DFT results

* reaction W((CH3)3CN)(N(CH3)2)* → W((CH3)3CN)* + N(CH3)2* on W(110): harmonic transition-state theory on optB88-vdW//rev-vdW-DF2 (remark: the same calculation in rev-vdW-DF2 missed its lab check on barriers; a bond is so stretched that an adsorbate may be little more than its pieces; a ligand is bound by another atom than usual) log₁₀(k_−1/s⁻¹), reverse step, per site with θ = 1 for each reacting adsorbate, T = 300 °C 5.0
* reduced-density amorphous InGaZnO4 (ρ = 5.24 g cm⁻³), O atom (bonded to 2 In and 1 Zn; 3.81 Å from the defect) at interstitial H (charge +1; as a hydroxyl; nearest metals Ga at 2.5 Å, Ga at 2.6 Å, Zn at 2.6 Å, In at 2.7 Å and Ga at 2.9 Å): LAK on r²SCAN geometries (remark: such values missed their lab check; a learned potential made the glass) ¹⁷O quadrupolar coupling constant C_Q 3.78 MHz
* Mo3Si (space group Pm-3n, cubic), Si-site vacancy: r²SCAN + dilute-defect thermodynamics with r²SCAN vibrations (remark: this method missed its lab check on diffusion in compounds) log10 c_eq (per lattice site) at 400 °C, stoichiometric composition -22.1, base-10 logarithm of the equilibrium number of defects per lattice site at 400 °C in off-stoichiometric material with 0.2 at.% excess molybdenum -14.6, base-10 logarithm of the equilibrium number of defects per lattice site at 400 °C in off-stoichiometric material with 0.2 at.% excess silicon -29.5
* Ti5Ge3 (space group P63/mcm, hexagonal), r2SCAN structure: r²SCAN + SOC + Boltzmann transport with a constant mean free path (remark: the same calculation in r2SCAN missed its lab check) apparent carrier concentration from the magnitude of the mean Hall coefficient at 295 K 6.06 ×10²² cm⁻³, μ_H/λ at 295 K (mean free path λ in nm) 0.439 cm2/V·s